First-principles data

* barium copper sulfide fluoride in Cmcm, no. 63: r2SCAN decomposition energy ΔEd (compound minus competing phases) 12 meV/atom
* SrPb₂(PF₆)F₅ in P1, no. 1: r2SCAN+rVV10 decomposition energy ΔEd (compound minus competing phases) 48 meV/atom
* GaAl2CrO6 in R3: r2SCAN+U decomposition energy ΔEd (compound minus competing phases) 20 meV/atom
* cesium magnesium manganese fluoride Cs₂MgMnF₆ in P4/mmm, no. 123: r2SCAN+U decomposition energy ΔEd (compound minus competing phases) 25 meV/atom